Simulation summary

| crystal | space group | case | theory | remark | result |
|---|---|---|---|---|---|
| B-Ta<sub>2</sub>O<sub>5</sub> | - | W<sub>Ta</sub> defect | HSE06 hybrid DFT | - | maximum stable charge state, q<sub>max</sub> 1 e |
| ZrAl<sub>3</sub> | Pm-3m | aluminum–zirconium divacancy | RPBE | the same calculation in r2SCAN missed its lab check on diffusion in compounds | effective formation energy at 300 °C and exact stoichiometry 1.16 eV |